Computed values

r²SCAN+U predicts that Cr(SeO3)F in P-1 (at 300 K) has a cubic anharmonicity of the forces at classical thermal amplitudes as a percentage of the harmonic term of 16, a four-phonon share of heat-carrying phonon scattering in per cent of 9 and a percent of lattice heat conduction due to interband phonon tunneling of 3.